Relaxed structures from a DFT study of vanadium (V, which isn't a vacancy) on Si's site next to interstitial H in SiC (P63mc)

They can include metastable forms and reference structures, such as a clean host or a free molecule. Learned potentials proposed many of the starting structures, and made any amorphous part.

A periodic cell (C80HSi79V, charge -2, net moment 2 μB), relaxed in HSE06:
161
Lattice="-6.1558 10.6622 0 7.6948 -2.6655 -10.0772 -12.3116 -5.3311 0" pbc="T T T"
Si -1.553 2.715 -10.07
Si -0.045 5.321 -10.067
H -1.616 4.49 -9.478
C -6.157 -5.326 -8.187
C -3.083 -5.33 -8.189
C -7.695 -2.667 -8.187
C -4.617 -2.665 -8.19
C -1.538 -2.665 -8.19
C 1.536 -2.658 -8.188
C 4.616 -2.664 -8.189
C -9.225 -0.002 -8.185
C -6.156 -0.005 -8.187
C -3.08 -0.002 -8.189
C 0.005 0 -8.186
C 3.076 0 -8.19
C -1.537 2.635 -8.166
C -10.772 2.67 -8.187
C -7.697 2.664 -8.19
C -4.621 2.666 -8.193
C 1.538 2.668 -8.188
C -6.167 5.33 -8.191
C 0.031 5.348 -8.163
C -3.115 5.353 -8.024
Si -4.619 -6.22 -7.561
Si -6.155 -3.552 -7.556
Si -3.077 -3.552 -7.56
Si 0.006 -3.557 -7.564
Si -7.693 -0.889 -7.556
Si -4.614 -0.888 -7.559
Si -1.536 -0.885 -7.563
Si 1.536 -0.892 -7.56
Si 4.614 -0.894 -7.563
Si -9.235 1.776 -7.559
Si -6.152 1.779 -7.562
Si -3.077 1.782 -7.561
Si -0.006 1.775 -7.554
Si 3.073 1.776 -7.56
Si -7.695 4.444 -7.564
Si 1.54 4.449 -7.553
Si -1.557 4.455 -7.615
Si 0 7.108 -7.555
Si -4.621 4.451 -7.541
Si -3.088 7.107 -7.538
C -7.699 -6.219 -5.669
C -9.235 -3.556 -5.665
C -6.153 -3.552 -5.663
C -3.077 -3.553 -5.667
C -10.765 -0.891 -5.655
C -7.693 -0.89 -5.661
C -4.615 -0.889 -5.665
C -1.538 -0.887 -5.668
C 1.536 -0.887 -5.661
C -12.312 1.782 -5.655
C -9.235 1.776 -5.661
C -6.158 1.775 -5.666
C -3.081 1.784 -5.666
C 0.004 1.774 -5.656
C -10.774 4.443 -5.667
C -7.696 4.44 -5.67
C -1.523 4.437 -5.661
C -6.151 7.105 -5.668
C -4.633 4.431 -5.642
C -3.077 7.128 -5.637
Si -3.07 5.326 -5.061
Si -6.163 -5.334 -5.048
Si -7.696 -2.668 -5.038
Si -4.613 -2.665 -5.024
Si -1.532 -2.667 -5.045
Si -9.232 -0.001 -5.034
Si -6.154 0.001 -5.039
Si -3.077 0.011 -5.048
Si -0.001 0 -5.035
Si 3.075 -0.002 -5.04
Si -13.852 2.669 -5.031
Si -10.774 2.667 -5.035
Si -7.694 2.666 -5.038
Si -4.62 2.664 -5.033
Si -1.536 2.677 -5.044
Si 1.539 2.664 -5.036
Si -9.231 5.329 -5.044
Si -6.155 5.327 -5.037
Si -0.004 5.326 -5.041
Si -4.616 7.998 -5.031
C -9.238 -5.334 -3.151
C -7.7 -2.67 -3.16
C -6.153 0.004 -3.16
C -3.077 0.017 -3.175
C -7.693 2.666 -3.151
C -12.327 5.322 -3.176
C -9.225 5.327 -3.17
C -6.154 5.33 -3.155
C -3.077 5.33 -3.155
C -7.685 7.993 -3.17
C -10.774 -2.667 -3.147
C -4.613 -2.667 -3.135
C -12.306 0.004 -3.146
C -9.23 0.001 -3.145
C -0.003 -0.003 -3.145
C -13.85 2.665 -3.144
C -10.769 2.67 -3.146
C -4.617 2.664 -3.146
C -1.538 2.668 -3.15
C -4.619 7.997 -3.144
Si -10.777 -4.445 -2.515
Si -7.695 -4.444 -2.522
Si -12.313 -1.774 -2.519
Si -9.232 -1.78 -2.512
Si -6.166 -1.772 -2.498
Si -3.052 -1.754 -2.526
Si -13.852 0.885 -2.52
Si -10.769 0.893 -2.514
Si -7.687 0.89 -2.511
Si -4.615 0.885 -2.519
Si -1.541 0.893 -2.515
Si -15.39 3.551 -2.515
Si -12.313 3.554 -2.513
Si -9.228 3.561 -2.503
Si -6.155 3.555 -2.518
Si -3.078 3.555 -2.521
Si -10.78 6.188 -2.526
Si -7.692 6.22 -2.524
Si -4.615 6.217 -2.52
Si -6.159 8.879 -2.5
C -6.26 -1.72 -0.665
C -2.925 -1.655 -0.71
C -10.805 6.032 -0.71
C -7.665 6.206 -0.65
C -10.776 -4.444 -0.622
C -12.313 -1.765 -0.624
C -9.259 -1.781 -0.621
C -13.855 0.877 -0.623
C -10.77 0.893 -0.621
C -7.696 0.906 -0.62
C -4.617 0.892 -0.626
C -1.521 0.926 -0.621
C -15.383 3.549 -0.621
C -12.33 3.52 -0.621
C -9.216 3.552 -0.616
C -6.151 3.553 -0.624
C -3.08 3.554 -0.623
C -13.86 6.216 -0.629
C -4.609 6.217 -0.623
C -6.136 8.875 -0.613
Si -13.845 -2.651 -0.001
Si -10.782 -2.665 -0.002
Si -7.691 -2.654 -0.012
Si -12.307 0.006 -0.003
Si -9.228 0.001 -0.005
Si -6.163 -0.014 -0.01
Si -3.058 0.016 -0.015
Si -16.927 2.667 -0.001
Si -13.854 2.65 -0.001
Si -10.761 2.677 -0.005
Si -7.699 2.671 -0.002
Si -4.62 2.66 -0.005
Si -15.389 5.331 -0.005
Si -12.317 5.307 -0.018
Si -6.156 5.332 -0.009
Si -3.08 5.326 -0.001
V -10.682 7.947 -0.004
Si -6.16 10.651 -0.004

A periodic cell (C80HSi79V, charge -1, net moment 1 μB), relaxed in HSE06:
161
Lattice="-6.1558 10.6622 0 7.6948 -2.6655 -10.0772 -12.3116 -5.3311 0" pbc="T T T"
Si -1.539 2.704 -10.054
Si -3.06 5.32 -10.066
Si -0.019 5.32 -10.063
H -1.536 4.418 -9.329
C -6.158 -5.331 -8.188
C -3.08 -5.324 -8.19
C -7.694 -2.665 -8.188
C -4.621 -2.673 -8.189
C -1.539 -2.666 -8.19
C 1.532 -2.651 -8.19
C 4.617 -2.664 -8.184
C -9.215 0.002 -8.189
C -6.151 -0.001 -8.189
C -3.089 -0.023 -8.188
C 0.009 -0.016 -8.188
C 3.078 0.002 -8.188
C -1.541 2.521 -8.186
C -10.76 2.688 -8.188
C -7.695 2.667 -8.189
C -4.617 2.665 -8.188
C 1.538 2.667 -8.185
C -6.174 5.331 -8.192
C -3.185 5.402 -8.206
C 0.109 5.407 -8.203
V -1.537 4.42 -7.674
Si -4.614 -6.21 -7.559
Si -6.158 -3.557 -7.559
Si -3.077 -3.552 -7.559
Si 0.001 -3.554 -7.561
Si -7.688 -0.887 -7.559
Si -4.62 -0.899 -7.559
Si -1.538 -0.891 -7.559
Si 1.539 -0.89 -7.559
Si 4.615 -0.89 -7.559
Si -9.233 1.78 -7.559
Si -6.155 1.778 -7.56
Si 3.077 1.779 -7.558
Si -7.702 4.444 -7.561
Si -4.632 4.45 -7.554
Si 1.555 4.453 -7.551
Si -3.091 1.747 -7.547
Si 0.01 1.75 -7.546
Si -3.094 7.122 -7.548
Si 0.018 7.128 -7.547
C -7.697 -6.221 -5.664
C -9.233 -3.555 -5.663
C -6.157 -3.556 -5.665
C -3.077 -3.554 -5.665
C -10.767 -0.89 -5.657
C -7.693 -0.889 -5.663
C -4.618 -0.892 -5.664
C -1.538 -0.889 -5.664
C 1.539 -0.891 -5.662
C -12.31 1.781 -5.654
C -9.234 1.777 -5.662
C -6.157 1.776 -5.664
C -3.084 1.77 -5.656
C 0.005 1.77 -5.654
C -10.773 4.445 -5.664
C -7.697 4.443 -5.665
C -4.62 4.439 -5.661
C -6.155 7.107 -5.665
C -3.078 7.109 -5.655
C -1.538 4.436 -5.599
Si -6.159 -5.333 -5.043
Si -7.695 -2.667 -5.041
Si -4.617 -2.667 -5.039
Si -1.537 -2.666 -5.039
Si -9.233 0 -5.038
Si -6.155 0 -5.041
Si -3.079 -0.001 -5.039
Si 0.001 -0.002 -5.036
Si 3.077 -0.002 -5.04
Si -10.774 2.666 -5.036
Si -7.695 2.666 -5.04
Si -4.617 2.665 -5.038
Si -1.539 2.672 -5.038
Si 1.539 2.665 -5.037
Si -9.234 5.332 -5.038
Si -6.153 5.329 -5.042
Si -3.068 5.319 -5.042
Si -0.009 5.321 -5.041
Si -4.615 7.993 -5.037
Si -1.539 7.994 -5.037
C -9.235 -5.332 -3.15
C -7.697 -2.666 -3.155
C -4.618 -2.667 -3.155
C -6.155 0.002 -3.154
C -3.078 0.001 -3.155
C -7.694 2.667 -3.152
C -12.317 5.328 -3.159
C -9.234 5.332 -3.153
C -6.153 5.329 -3.157
C -7.694 7.996 -3.154
C -4.617 7.996 -3.15
C -10.772 -2.665 -3.148
C -12.303 0.004 -3.142
C -9.231 0.002 -3.149
C 0 -0.001 -3.15
C -13.851 2.665 -3.147
C -10.771 2.667 -3.149
C -4.617 2.665 -3.148
C -1.539 2.657 -3.141
C -3.085 5.334 -3.142
Si -10.775 -4.443 -2.518
Si -7.695 -4.443 -2.521
Si -12.314 -1.776 -2.52
Si -9.233 -1.776 -2.519
Si -6.158 -1.776 -2.52
Si -3.078 -1.773 -2.521
Si -13.851 0.885 -2.52
Si -10.771 0.89 -2.515
Si -7.693 0.89 -2.519
Si -4.615 0.888 -2.519
Si -1.54 0.886 -2.515
Si -15.391 3.552 -2.518
Si -12.312 3.553 -2.519
Si -9.233 3.556 -2.514
Si -6.155 3.555 -2.519
Si -3.076 3.555 -2.519
Si -10.779 6.216 -2.522
Si -7.689 6.217 -2.522
Si -4.618 6.219 -2.516
Si -6.154 8.886 -2.516
C -10.774 -4.441 -0.624
C -12.312 -1.777 -0.623
C -9.235 -1.776 -0.625
C -6.159 -1.775 -0.641
C -13.85 0.887 -0.623
C -10.771 0.89 -0.621
C -7.694 0.891 -0.625
C -4.617 0.89 -0.624
C -1.538 0.889 -0.62
C -15.389 3.554 -0.624
C -12.313 3.551 -0.624
C -9.233 3.56 -0.631
C -6.154 3.553 -0.623
C -3.078 3.554 -0.622
C -13.855 6.219 -0.626
C -10.798 6.207 -0.646
C -7.67 6.208 -0.645
C -4.615 6.221 -0.62
C -9.234 8.907 -0.646
C -6.154 8.888 -0.637
Si -10.773 -2.664 -0.002
Si -7.689 -2.662 -0.006
Si -12.31 0 -0.002
Si -9.231 0.002 -0.002
Si -6.155 -0.006 -0.004
Si -3.078 -0.002 -0.001
Si -13.85 2.664 -0.001
Si -10.765 2.671 -0.002
Si -7.7 2.671 -0.003
Si -4.619 2.664 0
Si -1.539 2.664 -0.001
Si -15.391 5.332 -0.002
Si -12.313 5.33 -0.004
Si -6.155 5.332 -0.002
Si -3.078 5.332 -0.001
Si -4.623 8.001 -0.003
Si -6.156 10.656 -0.002

A periodic cell (C80HSi79V, charge +2), relaxed in HSE06:
161
Lattice="-6.1558 10.6622 0 7.6948 -2.6655 -10.0772 -12.3116 -5.3311 0" pbc="T T T"
Si -6.155 -5.331 -10.073
Si -0.035 -5.346 -10.069
Si -7.693 -2.655 -10.072
Si -4.625 -2.667 -10.074
Si -1.57 -2.689 -10.07
Si 4.65 -2.687 -10.065
Si -9.229 0 -10.073
Si -6.154 0.002 -10.075
Si -3.08 0 -10.073
Si 0.007 0.038 -10.067
Si 3.076 0.039 -10.066
Si -10.765 2.662 -10.074
Si -7.698 2.659 -10.073
Si -4.616 2.664 -10.072
Si -1.533 2.669 -10.074
Si -3.041 5.318 -10.067
Si 0.014 5.327 -10.076
H 1.548 -2.665 -9.107
C -6.155 -5.332 -8.188
C -3.077 -5.331 -8.192
C -7.693 -2.663 -8.182
C -4.616 -2.664 -8.183
C -1.531 -2.665 -8.194
C 4.614 -2.664 -8.189
C -9.231 -0.001 -8.181
C -6.154 0.001 -8.181
C -3.077 -0.001 -8.183
C 0.004 -0.005 -8.192
C 3.078 -0.005 -8.19
C -10.771 2.666 -8.188
C -7.692 2.665 -8.182
C -4.617 2.667 -8.182
C -1.538 2.666 -8.19
C 1.538 2.664 -8.192
C -6.152 5.337 -8.193
C -3.079 5.337 -8.191
C 0 5.332 -8.19
C 1.542 -2.665 -8.02
Si -4.616 -6.22 -7.558
Si -6.155 -3.557 -7.56
Si -3.079 -3.556 -7.563
Si -7.691 -0.886 -7.556
Si -4.619 -0.887 -7.557
Si -1.536 -0.889 -7.56
Si 4.621 -0.887 -7.554
Si -9.235 1.778 -7.56
Si -6.155 1.775 -7.557
Si -3.074 1.779 -7.56
Si 0 1.781 -7.558
Si 3.077 1.781 -7.561
Si -7.697 4.443 -7.563
Si -4.615 4.445 -7.559
Si -1.534 4.441 -7.557
Si 1.537 4.441 -7.561
Si 0.006 7.108 -7.556
Si -0.019 -3.565 -7.523
Si 1.541 -0.863 -7.52
Si -3.053 7.097 -7.518
C -7.695 -6.22 -5.661
C -9.239 -3.558 -5.669
C -6.155 -3.556 -5.665
C -3.069 -3.554 -5.671
C -10.779 -0.893 -5.669
C -1.53 -0.893 -5.669
C -12.311 1.779 -5.663
C -9.235 1.778 -5.664
C -3.075 1.778 -5.666
C -0.002 1.775 -5.665
C -10.77 4.444 -5.663
C -7.691 4.45 -5.671
C -1.541 4.443 -5.664
C -4.615 4.453 -5.668
C -7.691 -0.887 -5.639
C -4.617 -0.886 -5.641
C 1.541 -0.88 -5.641
C -6.154 1.775 -5.64
C -6.159 7.106 -5.643
C -3.068 7.106 -5.64
Si -7.702 -2.681 -5.062
Si -4.608 -2.68 -5.063
Si -9.252 0 -5.062
Si -6.154 0.001 -5.058
Si -3.059 0.001 -5.062
Si -7.702 2.68 -5.063
Si -4.606 2.682 -5.062
Si -9.23 -5.332 -5.032
Si -6.155 -5.335 -5.04
Si -1.536 -2.666 -5.035
Si 0.003 0.003 -5.032
Si -13.844 2.667 -5.028
Si -10.775 2.668 -5.041
Si -1.535 2.668 -5.042
Si 1.535 2.663 -5.044
Si -9.233 5.331 -5.046
Si -6.155 5.333 -5.035
Si -3.073 5.332 -5.031
Si -0.004 5.333 -5.042
Si -4.613 7.997 -5.028
C -10.776 -2.669 -3.154
C -7.719 -2.688 -3.172
C -4.59 -2.685 -3.172
C -12.32 -0.001 -3.152
C -9.266 -0.011 -3.172
C -3.044 -0.01 -3.172
C -7.699 2.698 -3.172
C -4.608 2.7 -3.171
C -9.228 5.334 -3.155
C -9.234 -5.336 -3.146
C 0.007 -0.001 -3.146
C -13.847 2.669 -3.142
C -10.773 2.667 -3.149
C -1.537 2.666 -3.15
C -12.31 5.33 -3.148
C -6.153 5.333 -3.148
C -3.076 5.337 -3.145
C -7.691 7.997 -3.148
C -4.615 7.996 -3.144
C -6.154 0.001 -3.011
Si -6.155 -1.921 -2.593
Si -7.82 0.96 -2.594
Si -4.489 0.962 -2.592
Si -7.702 -4.468 -2.516
Si -10.769 -4.446 -2.516
Si -12.312 -1.775 -2.519
Si -9.249 -1.786 -2.526
Si -3.062 -1.784 -2.522
Si -13.851 0.894 -2.515
Si -10.8 0.893 -2.519
Si -1.512 0.894 -2.516
Si -15.389 3.55 -2.513
Si -12.313 3.554 -2.513
Si -9.248 3.57 -2.519
Si -6.154 3.571 -2.523
Si -3.059 3.576 -2.515
Si -10.765 6.199 -2.519
Si -7.691 6.221 -2.518
Si -4.614 6.224 -2.514
Si -6.149 8.885 -2.514
V -6.154 0.001 -0.97
C -6.155 -1.855 -0.677
C -7.762 0.928 -0.677
C -4.547 0.928 -0.676
C -10.77 -4.445 -0.623
C -12.315 -1.777 -0.624
C -9.24 -1.781 -0.633
C -13.85 0.892 -0.62
C -10.778 0.887 -0.625
C -1.533 0.888 -0.624
C -15.387 3.553 -0.619
C -12.308 3.556 -0.619
C -9.234 3.557 -0.625
C -6.154 3.56 -0.631
C -3.076 3.561 -0.622
C -13.852 6.216 -0.622
C -10.769 6.218 -0.624
C -7.693 6.22 -0.626
C -4.615 6.222 -0.621
C -9.227 8.883 -0.631
C -6.151 8.885 -0.621
Si -10.785 -2.673 -0.001
Si -6.153 5.344 0

A periodic cell (C80HSi79V, charge +1, net moment 1 μB), relaxed in HSE06:
161
Lattice="-6.1558 10.6622 0 7.6948 -2.6655 -10.0772 -12.3116 -5.3311 0" pbc="T T T"
Si -7.697 -2.657 -10.075
Si -0.005 0.037 -10.076
Si -7.701 2.652 -10.076
Si 3.077 5.327 -10.076
H 1.818 -2.503 -9.093
C -6.158 -5.333 -8.191
C -3.08 -5.332 -8.197
C -7.696 -2.662 -8.184
C -4.621 -2.664 -8.185
C -1.54 -2.665 -8.202
C 4.616 -2.667 -8.189
C -9.234 -0.003 -8.184
C -6.157 0 -8.185
C -3.08 -0.002 -8.186
C 0.002 -0.001 -8.192
C 3.076 -0.002 -8.19
C -10.772 2.665 -8.191
C -7.694 2.661 -8.185
C -4.619 2.665 -8.186
C -1.539 2.666 -8.191
C 1.536 2.663 -8.194
C -6.155 5.33 -8.201
C -3.077 5.334 -8.192
C -0.002 5.331 -8.193
C 1.556 -2.655 -8.045
Si -4.618 -6.221 -7.562
Si -6.159 -3.558 -7.561
Si -3.081 -3.557 -7.568
Si -0.015 -3.563 -7.567
Si -7.692 -0.886 -7.553
Si -4.623 -0.887 -7.554
Si -1.538 -0.889 -7.565
Si 4.617 -0.889 -7.556
Si -9.237 1.776 -7.561
Si -6.156 1.772 -7.554
Si -3.077 1.778 -7.562
Si -0.003 1.78 -7.559
Si 3.076 1.779 -7.563
Si -7.698 4.442 -7.568
Si -4.615 4.444 -7.564
Si -1.537 4.44 -7.559
Si 1.535 4.44 -7.564
Si 0.004 7.108 -7.56
Si 1.541 -0.854 -7.515
Si -3.046 7.092 -7.514
C -7.696 -6.221 -5.661
C -9.24 -3.557 -5.671
C -6.156 -3.557 -5.667
C -3.07 -3.556 -5.677
C -10.78 -0.893 -5.671
C -1.532 -0.892 -5.674
C -12.311 1.777 -5.664
C -9.236 1.778 -5.667
C -3.077 1.777 -5.669
C -0.003 1.775 -5.665
C -10.772 4.443 -5.666
C -7.692 4.449 -5.676
C -4.616 4.45 -5.673
C -1.541 4.441 -5.665
C -6.152 7.11 -5.673
C -7.691 -0.886 -5.642
C -4.622 -0.886 -5.643
C 1.539 -0.878 -5.639
C -6.156 1.771 -5.642
C -3.067 7.103 -5.638
Si -7.703 -2.678 -5.058
Si -4.608 -2.678 -5.062
Si -9.25 -0.002 -5.059
Si -3.064 -0.001 -5.057
Si -7.7 2.678 -5.062
Si -4.61 2.678 -5.056
Si -9.231 -5.33 -5.032
Si -6.156 -5.334 -5.041
Si -1.534 -2.666 -5.047
Si -6.157 -0.001 -5.019
Si -0.002 0.003 -5.032
Si -13.844 2.666 -5.029
Si -10.775 2.667 -5.042
Si -1.539 2.666 -5.041
Si 1.534 2.663 -5.044
Si -9.233 5.331 -5.049
Si -6.154 5.335 -5.047
Si -3.075 5.328 -5.032
Si -0.005 5.331 -5.043
Si -4.614 7.997 -5.035
C -10.777 -2.669 -3.155
C -7.716 -2.689 -3.173
C -4.593 -2.686 -3.18
C -12.322 -0.002 -3.154
C -9.265 -0.009 -3.173
C -3.05 -0.008 -3.178
C -10.775 2.666 -3.15
C -7.701 2.695 -3.177
C -4.609 2.692 -3.176
C -1.54 2.665 -3.151
C -9.231 5.333 -3.159
C -6.156 5.334 -3.157
C -7.691 7.995 -3.158
C -9.236 -5.338 -3.148
C 0.003 -0.001 -3.148
C -13.849 2.667 -3.144
C -12.311 5.329 -3.15
C -3.079 5.334 -3.147
C -4.618 7.994 -3.149
C -6.154 -0.001 -3.015
Si -6.153 -1.903 -2.574
Si -4.513 0.947 -2.553
Si -7.802 0.951 -2.582
Si -7.703 -4.465 -2.518
Si -10.771 -4.447 -2.519
Si -12.315 -1.777 -2.52
Si -9.244 -1.785 -2.529
Si -3.068 -1.779 -2.53
Si -13.855 0.891 -2.517
Si -10.799 0.891 -2.521
Si -1.523 0.889 -2.517
Si -15.392 3.549 -2.516
Si -12.314 3.554 -2.515
Si -9.245 3.568 -2.521
Si -6.152 3.563 -2.529
Si -3.069 3.567 -2.516
Si -10.766 6.205 -2.521
Si -7.693 6.22 -2.524
Si -4.618 6.22 -2.519
Si -6.153 8.884 -2.519
V -6.229 -0.027 -0.822
C -6.155 -1.929 -0.689
C -4.513 0.947 -0.696
C -7.831 0.965 -0.682
C -10.77 -4.447 -0.625
C -12.316 -1.777 -0.626
C -9.238 -1.781 -0.636
C -13.858 0.892 -0.623
C -10.801 0.887 -0.628
C -1.526 0.885 -0.624
C -15.394 3.546 -0.622
C -12.314 3.554 -0.622
C -9.242 3.566 -0.626
C -6.155 3.555 -0.634
C -3.074 3.567 -0.622
C -13.862 6.198 -0.626
C -10.766 6.208 -0.625
C -7.695 6.22 -0.63
C -4.62 6.219 -0.625
C -9.231 8.885 -0.635
C -6.154 8.883 -0.624
Si -10.782 -2.672 -0.006
Si -7.719 -2.696 -0.003
Si -12.329 -0.001 0.001
Si -9.279 -0.011 -0.003
Si -3.062 -0.003 -0.001
Si -13.853 2.666 0
Si -10.779 2.665 0
Si -4.611 2.678 -0.001
Si -1.541 2.664 -0.002
Si -18.462 5.328 -0.001
Si -12.313 5.327 0.001
Si -9.232 5.334 -0.001
Si -6.157 5.336 -0.005
Si -10.747 7.978 0
Si -7.69 7.995 -0.005

A periodic cell (C80HSi79V, net moment 2 μB), relaxed in HSE06:
161
Lattice="-6.1558 10.6622 0 7.6948 -2.6655 -10.0772 -12.3116 -5.3311 0" pbc="T T T"
H 2.095 -2.35 -9.013
C -6.158 -5.333 -8.192
C -3.079 -5.332 -8.2
C -7.696 -2.661 -8.186
C -4.621 -2.665 -8.188
C -1.541 -2.663 -8.208
C 4.62 -2.668 -8.186
C -9.235 -0.003 -8.187
C -6.157 0 -8.189
C -3.081 -0.002 -8.19
C 0.001 0.001 -8.19
C 3.077 0.002 -8.187
C -10.769 2.664 -8.192
C -7.694 2.661 -8.188
C -4.619 2.665 -8.189
C -1.539 2.665 -8.191
C 1.535 2.663 -8.196
C -6.154 5.328 -8.207
C -3.076 5.332 -8.189
C -0.002 5.331 -8.194
C 1.583 -2.641 -8.077
Si -4.617 -6.22 -7.563
Si -6.158 -3.557 -7.561
Si -3.077 -3.556 -7.57
Si -0.004 -3.557 -7.604
Si -7.692 -0.885 -7.553
Si -4.622 -0.887 -7.555
Si -1.538 -0.888 -7.566
Si 4.617 -0.889 -7.556
Si -9.235 1.776 -7.56
Si -6.156 1.772 -7.554
Si -3.078 1.777 -7.563
Si -0.004 1.779 -7.56
Si 3.076 1.781 -7.563
Si -7.695 4.444 -7.57
Si -4.615 4.443 -7.566
Si -1.538 4.439 -7.56
Si 1.535 4.439 -7.566
Si 0.006 7.107 -7.56
Si 1.538 -0.844 -7.507
Si -3.038 7.084 -7.505
C -7.696 -6.221 -5.66
C -9.24 -3.556 -5.672
C -6.157 -3.557 -5.669
C -3.071 -3.556 -5.68
C -10.781 -0.893 -5.674
C -7.693 -0.886 -5.65
C -4.624 -0.886 -5.651
C -1.535 -0.89 -5.674
C -12.309 1.776 -5.664
C -9.235 1.777 -5.669
C -6.156 1.77 -5.65
C -3.078 1.777 -5.67
C -0.004 1.776 -5.665
C -10.772 4.442 -5.668
C -7.692 4.449 -5.68
C -4.615 4.447 -5.673
C -1.541 4.44 -5.665
C -6.144 7.115 -5.696
C 1.538 -0.874 -5.635
C -3.063 7.101 -5.633
Si -7.702 -2.673 -5.054
Si -4.61 -2.674 -5.056
Si -1.532 -2.666 -5.055
Si -9.247 -0.003 -5.054
Si -3.072 -0.002 -5.051
Si -7.698 2.676 -5.056
Si -4.615 2.672 -5.051
Si -6.153 5.337 -5.055
Si -9.231 -5.326 -5.031
Si -6.155 -5.332 -5.041
Si -6.159 -0.002 -5.001
Si -0.006 0.004 -5.031
Si -13.841 2.666 -5.028
Si -10.771 2.666 -5.041
Si -1.542 2.664 -5.04
Si 1.534 2.664 -5.044
Si -9.232 5.332 -5.049
Si -3.076 5.324 -5.03
Si -0.004 5.329 -5.043
Si -4.613 7.998 -5.039
C -10.779 -2.669 -3.155
C -7.715 -2.686 -3.179
C -4.601 -2.682 -3.18
C -12.323 -0.003 -3.156
C -9.263 -0.009 -3.18
C -3.062 -0.007 -3.173
C -10.775 2.666 -3.151
C -7.702 2.687 -3.18
C -4.614 2.683 -3.172
C -12.311 5.33 -3.151
C -9.233 5.331 -3.161
C -6.157 5.334 -3.163
C -7.691 7.994 -3.163
C -4.62 7.993 -3.152
C -9.236 -5.338 -3.149
C -0.001 -0.001 -3.147
C -13.849 2.667 -3.144
C -1.543 2.663 -3.15
C -3.081 5.331 -3.147
C -6.164 -0.005 -3.049
Si -7.702 -4.456 -2.52
Si -10.773 -4.446 -2.52
Si -6.159 -1.868 -2.546
Si -12.317 -1.778 -2.522
Si -9.239 -1.781 -2.532
Si -3.077 -1.78 -2.532
Si -13.856 0.889 -2.518
Si -10.791 0.886 -2.523
Si -7.776 0.931 -2.547
Si -4.557 0.923 -2.534
Si -1.534 0.886 -2.517
Si -15.393 3.549 -2.518
Si -12.312 3.554 -2.516
Si -9.238 3.561 -2.521
Si -6.159 3.556 -2.532
Si -3.077 3.56 -2.515
Si -10.767 6.213 -2.521
Si -7.695 6.219 -2.528
Si -4.621 6.218 -2.521
Si -6.157 8.883 -2.521
C -6.163 -1.986 -0.706
C -7.881 0.986 -0.707
C -4.474 0.97 -0.685
C -10.767 -4.447 -0.627
C -12.316 -1.777 -0.627
C -9.237 -1.779 -0.637
C -13.862 0.895 -0.624
C -10.816 0.886 -0.63
C -1.513 0.885 -0.623
C -15.399 3.541 -0.625
C -12.316 3.553 -0.624
C -9.246 3.573 -0.625
C -6.16 3.551 -0.634
C -3.068 3.578 -0.621
C -13.871 6.183 -0.628
C -10.761 6.2 -0.625
C -7.696 6.219 -0.632
C -4.625 6.216 -0.627
C -9.236 8.884 -0.634
C -6.156 8.882 -0.626
V -6.199 -0.025 -0.536
Si -10.775 -2.668 -0.011
Si -7.706 -2.704 -0.017
Si -15.392 0.012 0
Si -12.333 0 -0.003
Si -9.274 0.009 -0.018
Si -3.054 0.004 -0.005
Si -13.854 2.666 -0.002
Si -10.779 2.664 -0.006
Si -7.716 2.679 -0.007
Si -4.602 2.683 -0.006
Si -1.54 2.664 -0.004
Si -18.456 5.328 -0.004
Si -15.396 5.312 -0.002
Si -12.313 5.328 -0.005
Si -9.234 5.331 -0.004
Si -6.161 5.328 -0.009
Si -10.77 7.972 -0.006
Si -7.697 7.995 -0.008
Si -4.623 7.989 -0.002
